Computed values

compound, space group, system, theory, result
CsLu2O3(OH), I4mm, -, HSE06, "theoretical smallest direct band-gap energy E_g,dir 4.18 eV"
Zr3O4Te2, P4/nmm, -, r2SCAN+rVV10, modulus of rigidity 47 GPa; E-modulus 116 GPa
LaTaO3(TeO3), C2/m, no spin, PBE, enthalpy of formation -2.5 eV per atom
P2O2I5Cl, P1, -, optB86b-vdW, "theoretical smallest direct band-gap energy E_g,dir 1.51 eV"
TlVCl2F, Cmcm, -, r2SCAN+rVV10, calculated density 5.31 g/cc; ΔE vs. competing phases 47 meV per atom; energy of cohesion 4.06 eV per atom
Ba3Nb5O10, I4mm, -, r²SCAN, calculated density 6.66 g/cc; ΔE vs. competing phases 36 meV per atom; energy of cohesion 6.52 eV per atom; N(E_F) 0.14 per eV per atom
NaAlS2, R-3m, compare: structure, PBEsol, V_PBEsol 17.75 Å^3/atom; PBEsol formation energy -1.225 eV per atom
Cs2TlLuF6, P21/c, -, r²SCAN, calculated density 5.79 g/cc; ΔE vs. competing phases 2 meV per atom; energy of cohesion 4.64 eV per atom